Crystal	Space group	System	Functional	Result
Li2PdAl	F-43m	on the lattice of Li2AgAl	PBEsol	DOS near E_F (about ±0.2 eV) 0.394 states/eV per atom; average Fermi velocity 8.131 10⁵ m/s; direction-averaged ω_p 7.075 eV; direction-averaged ρλ 8.733 10⁻¹⁶ Ω m²
CsLiCdTe2	I-4m2	-	LDA (VWN)	calculated smallest direct gap 1.345 eV
LaAu4In	F-43m	-	SOGGA	formation energy -0.49 eV atom⁻¹
ordered InSbS1.5Se1.5	R3m	+2% (0001) biaxial strain, out-of-plane dimension fixed	DSH	calculated smallest direct gap 1.518 eV